DFT results

crystal  space group  method  44 component of the elastic stiffness tensor in Voigt notation [GPa]  55 component of the elastic stiffness tensor in Voigt notation [GPa]  66 component of the elastic stiffness tensor in Voigt notation [GPa]  15 component of the elastic stiffness tensor in Voigt notation [GPa]  25 component of the elastic stiffness tensor in Voigt notation [GPa]  35 component of the elastic stiffness tensor in Voigt notation [GPa]
monoclinic Li₃Ni₂SbO₆  C2/m  r²SCAN+U  46.6  49.7  97.2  21.1  -18.9  2.3